Simulation summary

r2SCAN meta-GGA gives vacancy-mediated Cr diffusion in hexagonal TaB$_2$ [P6/mmm, no. 191] (substituting for Ta, as a complex with a vacant Ta site) (remark: not checked against measurements; the ideal crystal is unstable in this method; activation energies built on it missed their lab check) a migration barrier (within the (001) plane) of 5.49 eV, a upper bound on the migration barrier (in all three dimensions) of 8.28 eV and a top of the highest hop in which the guest moves (above the lowest guest-vacancy pair) of 2.74 eV.